Task: estimate the MACE-MPA-0 (machine-learned potential) result for Ba5Sr2Au2 (P-3m1).
Answer: enthalpy of formation -0.29 eV per atom

Q: What does DFT-PBEsol give for Ag2PbBr4 (C2/m)?
A: The enthalpy of formation is -0.65 eV per atom.

Q: What does DFT-PBEsol give for ordered AlP₀.₆Sb₀.₄ (No. 44)?
A: The enthalpy of formation is -0.35 eV per atom.

Q: What does hybrid DFT (HSE06) give for Co2 Fe1 Mn1 (No. 119) (remark: doubtful: the cell isn't fully relaxed)?
A: The enthalpy of formation is -0.06 eV per atom.

Task: estimate the DFT-PBEsol result for ordered Ga₀.₅Al₀.₂₅In₀.₂₅As₀.₅Sb₀.₅ (No. 12).
Answer: enthalpy of formation -0.02 eV per atom

Task: estimate the PET-OMat-S (machine-learned potential) result for S1 Sb2 Y3 (No. 164).
Answer: enthalpy of formation -1.41 eV per atom

Task: estimate the DFT (r2SCAN) result for Ag1 Ir2 Mg3 (No. 123).
Answer: enthalpy of formation -0.31 eV per atom

Q: What does r2SCAN+SOC give for Au2 Nb1 (No. 191)?
A: The enthalpy of formation is -0.22 eV per atom.